Calculated properties

Within SevenNet-l3i5 (machine-learned potential), ZnCdS$_{2}$ in P$\bar{4}$m2 is found to have an average volume per atom of 23.0 Å³ per atom.
CaPdAl in P4/nmm was studied in PET-MAD-S 1.6 (machine-learned potential), where its average volume per atom equals 21.6 Å³ per atom.
NbRh$_{2}$ in P6$_{3}$/mmc was studied in r2SCAN+rVV10, where its average DOS within approximately ±0.2 eV of the Fermi level equals 0.960 states/eV per atom.
TaWS$_{4}$ in P1 was studied in HSE06+D3(BJ), where its average volume per atom equals 17.3 Å³ per atom.